Simulation summary

Crystal	Space group	System	Functional	Calculated electronic band gap [eV]
Pb3HgVP4 (lead mercury vanadium phosphide)	P-43m, No. 215	external pressure of 4 GPa	GGA-PBEsol	0.00
ZnSn intermetallic	I-4m2, No. 119	-	GGA-PBEsol	0.00